{"compound": "CuHg2GaSe4", "space_group": "I-42m", "system": "neutral Cu-on-Ga antisite (CuGa), 32 atoms/cell", "method": "r2SCAN+rVV10", "remark": "doubtful", "total spin magnetic moment of the cell [Bohr magnetons]": 0.309, "largest local magnetic moment (spin contribution) [Bohr magnetons]": 0.035}
{"compound": "In3Al2P5", "space_group": "Cm", "system": "Sn incorporated on the Al sublattice (SnAl) (site 1 of 2), 1 of 6 replaced", "method": "DFT-r2SCAN", "remark": "doubtful", "total spin magnetic moment of the cell [Bohr magnetons]": 0.250, "largest local magnetic moment (spin contribution) [Bohr magnetons]": 0.044}
{"compound": "Ca5Ge3O11", "space_group": "P-1", "system": "Bi substituting for Ge (site 3 of 3), 1 in 6", "method": "DFT-PBEsol", "total spin magnetic moment of the cell [Bohr magnetons]": 1, "largest local magnetic moment (spin contribution) [Bohr magnetons]": 0.307}
{"compound": "Sc4CoNi3", "space_group": "P4/mmm", "system": "Al incorporated on the Ni sublattice (AlNi) (site 2 of 2), 1 of 12 replaced", "method": "DFT-r2SCAN", "remark": "doubtful", "total spin magnetic moment of the cell [Bohr magnetons]": 4.819}
{"compound": "tetragonal barium tungstate", "system": "Cs incorporated on the Ba sublattice (CsBa), 1 of 4 replaced", "method": "DFT-PBEsol", "total spin magnetic moment of the cell [Bohr magnetons]": 1, "largest local magnetic moment (spin contribution) [Bohr magnetons]": 0.087}
{"compound": "Sr3CoRuO6", "space_group": "R-3c", "system": "Fe incorporated on the Ru sublattice (FeRu), 1 of 4 replaced", "method": "r2SCAN+rVV10", "total spin magnetic moment of the cell [Bohr magnetons]": 20, "largest local magnetic moment (spin contribution) [Bohr magnetons]": 2.691}
{"compound": "Sr2SnO4", "space_group": "P42/ncm", "system": "Ce substituting for Sr, 1 in 8", "method": "EV93", "remark": "doubtful: the moment doesn't fit the electron count, so bands are partly filled on this k-mesh", "total spin magnetic moment of the cell [Bohr magnetons]": 1.251, "largest local magnetic moment (spin contribution) [Bohr magnetons]": 0.998}
{"compound": "GaAlBAs3", "space_group": "Cm", "system": "neutral vacancy on the As sublattice (VAs) (site 2 of 3), 36 atoms/cell", "method": "DFT-PBEsol", "remark": "doubtful: the moment doesn't fit the electron count, so bands are partly filled on this k-mesh", "total spin magnetic moment of the cell [Bohr magnetons]": 0.663, "largest local magnetic moment (spin contribution) [Bohr magnetons]": 0.103}
{"compound": "KPdH", "space_group": "Cmcm", "system": "neutral K vacancy, 36-atom cell", "method": "DFT-r2SCAN", "remark": "doubtful", "total spin magnetic moment of the cell [Bohr magnetons]": 0.253, "largest local magnetic moment (spin contribution) [Bohr magnetons]": 0.086}
{"compound": "Y2Sc3In3N8", "space_group": "C2/m", "system": "Ge incorporated on the N sublattice (GeN) (site 3 of 5), 1 of 16 replaced", "method": "TASK", "total spin magnetic moment of the cell [Bohr magnetons]": 1, "largest local magnetic moment (spin contribution) [Bohr magnetons]": 0.348}
{"compound": "Rb2CrH5", "space_group": "P4/mmm", "system": "Co incorporated on the Cr sublattice (CoCr), 1 of 4 replaced", "method": "vdW-DF2", "remark": "not the ground state", "total spin magnetic moment of the cell [Bohr magnetons]": 9, "largest local magnetic moment (spin contribution) [Bohr magnetons]": 2.889}
{"compound": "Al2S3", "space_group": "I41md", "system": "neutral Al-on-S antisite (2-fold site), 40-atom cell", "method": "r2SCAN+D3(BJ)-ATM", "total spin magnetic moment of the cell [Bohr magnetons]": 1, "largest local magnetic moment (spin contribution) [Bohr magnetons]": 0.284}
{"compound": "AgBiF4", "space_group": "I41md", "system": "Pb incorporated on the Bi sublattice (PbBi), 1 of 4 replaced", "method": "r2SCAN+rVV10", "total spin magnetic moment of the cell [Bohr magnetons]": 1, "largest local magnetic moment (spin contribution) [Bohr magnetons]": 0.319}
{"compound": "KHBr2", "space_group": "P63/mmc", "system": "neutral H interstitial, 32-atom cell", "method": "DFT-PBEsol", "remark": "doubtful: two programs disagree under PBEsol", "total spin magnetic moment of the cell [Bohr magnetons]": 1, "largest local magnetic moment (spin contribution) [Bohr magnetons]": 0.407}
{"compound": "strontium iron niobate (Sr2FeNbO6)", "space_group": "P21/c", "system": "neutral vacancy on the O sublattice (VO) (site 3 of 3), 40 atoms/cell", "method": "r2SCAN+rVV10", "remark": "not the ground state", "total spin magnetic moment of the cell [Bohr magnetons]": 18, "largest local magnetic moment (spin contribution) [Bohr magnetons]": 3.954}
{"compound": "spinel nickel germanate", "system": "Ta incorporated on the Ge sublattice (TaGe), 1 of 4 replaced", "method": "rMS-RPBEl", "total spin magnetic moment of the cell [Bohr magnetons]": 15.04, "largest local magnetic moment (spin contribution) [Bohr magnetons]": 1.600}
{"compound": "MgCd2Te3", "space_group": "P3m1", "system": "Sb incorporated on the Te sublattice (SbTe) (site 5 of 6), 1 of 18 replaced", "method": "DFT-HSE06", "remark": "doubtful", "total spin magnetic moment of the cell [Bohr magnetons]": 0.002, "largest local magnetic moment (spin contribution) [Bohr magnetons]": 0.004}
{"compound": "Ta2Ru3Si2", "space_group": "R3m", "system": "neutral Si-on-Ru antisite (SiRu) (site 1 of 3), 28 atoms/cell", "method": "DFT-r2SCAN", "remark": "doubtful: the moment doesn't fit the electron count, so bands are partly filled on this k-mesh", "total spin magnetic moment of the cell [Bohr magnetons]": 0.759, "largest local magnetic moment (spin contribution) [Bohr magnetons]": 0.069}
{"compound": "In2Ga4N5As", "space_group": "P3", "system": "neutral vacancy on the In sublattice (VIn) (4-fold site), 36 atoms/cell", "method": "DFT-PBEsol", "total spin magnetic moment of the cell [Bohr magnetons]": 2.946, "largest local magnetic moment (spin contribution) [Bohr magnetons]": 0.403}
{"compound": "CuHg2AlS4", "space_group": "I-4", "system": "Au incorporated on the Hg sublattice (AuHg) (site 2 of 2), 1 of 10 replaced", "method": "DFT-PBEsol", "remark": "doubtful", "total spin magnetic moment of the cell [Bohr magnetons]": 0.179, "largest local magnetic moment (spin contribution) [Bohr magnetons]": 0.032}
{"compound": "scandium tantalate (ScTaO4)", "space_group": "P21", "system": "N incorporated on the O sublattice (NO) (site 4 of 4), x_N = 12.5%", "method": "DFT-r2SCAN", "total spin magnetic moment of the cell [Bohr magnetons]": 1, "largest local magnetic moment (spin contribution) [Bohr magnetons]": 0.532}
{"compound": "langasite-type Ba3Ga3Si2TaO14", "system": "Ge incorporated on the Ga sublattice (GeGa), 1 of 6 replaced", "method": "DFT-PBEsol", "total spin magnetic moment of the cell [Bohr magnetons]": 1, "largest local magnetic moment (spin contribution) [Bohr magnetons]": 0.172}
{"compound": "KAg3CdC6N6", "space_group": "P312", "system": "neutral H in an interstitial position (H_i), 34 atoms/cell", "method": "DFT-r2SCAN", "remark": "doubtful: it relaxed to a cell whose proportions differ from the given one's by over 8%", "total spin magnetic moment of the cell [Bohr magnetons]": 1, "largest local magnetic moment (spin contribution) [Bohr magnetons]": 0.230}
{"compound": "Bi4Ta2O11", "space_group": "P-1", "system": "Zr incorporated on the Ta sublattice (ZrTa) (site 1 of 2), 1 of 4 replaced", "method": "DFT-PBEsol", "total spin magnetic moment of the cell [Bohr magnetons]": 1, "largest local magnetic moment (spin contribution) [Bohr magnetons]": 0.161}
{"compound": "SrWO4", "space_group": "C2/c", "system": "V substituting for Sr, 1 in 4", "method": "DFT-r2SCAN", "total spin magnetic moment of the cell [Bohr magnetons]": 3, "largest local magnetic moment (spin contribution) [Bohr magnetons]": 2.369}
{"compound": "BaCeN2", "space_group": "P63/mmc", "system": "neutral N self-interstitial (N_i), 32 atoms/cell", "method": "DFT-r2SCAN", "total spin magnetic moment of the cell [Bohr magnetons]": 1, "largest local magnetic moment (spin contribution) [Bohr magnetons]": 0.193}
{"compound": "rock-salt PbTe", "space_group": "Fm-3m", "system": "neutral Pb vacancy, 32-atom cell", "method": "DFT (LDA)", "remark": "doubtful: the moment doesn't fit the electron count, so bands are partly filled on this k-mesh", "total spin magnetic moment of the cell [Bohr magnetons]": 0.518, "largest local magnetic moment (spin contribution) [Bohr magnetons]": 0.083}
{"compound": "powellite (calcium molybdate)", "system": "W incorporated on the Ca sublattice (WCa), 1 of 4 replaced", "method": "optPBE-vdW", "remark": "doubtful: the moment doesn't fit the electron count, so bands are partly filled on this k-mesh", "total spin magnetic moment of the cell [Bohr magnetons]": 1.406, "largest local magnetic moment (spin contribution) [Bohr magnetons]": 0.790}
{"compound": "SnGeSi2O8", "space_group": "P2", "system": "neutral vacancy on the Si sublattice (VSi) (site 1 of 2), 24 atoms/cell", "method": "PBEsol+D3", "total spin magnetic moment of the cell [Bohr magnetons]": 4, "largest local magnetic moment (spin contribution) [Bohr magnetons]": 0.627}
{"compound": "2H-barium nickelate", "space_group": "P63/mmc", "system": "Nb incorporated on the Ni sublattice (NbNi), 1 of 6 replaced", "method": "PBE0", "total spin magnetic moment of the cell [Bohr magnetons]": 1, "largest local magnetic moment (spin contribution) [Bohr magnetons]": 0.688}
{"compound": "NaCa2AgBr6", "space_group": "R3", "system": "In incorporated on the Ca sublattice (InCa) (site 1 of 2), 1 of 6 replaced", "method": "GAM", "total spin magnetic moment of the cell [Bohr magnetons]": 1, "largest local magnetic moment (spin contribution) [Bohr magnetons]": 0.412}
{"compound": "Ba3SrNb2O9", "space_group": "P-3m1", "system": "Sc incorporated on the Nb sublattice (ScNb), 1 of 4 replaced", "method": "DFT-PBEsol", "total spin magnetic moment of the cell [Bohr magnetons]": 1.984, "largest local magnetic moment (spin contribution) [Bohr magnetons]": 0.458}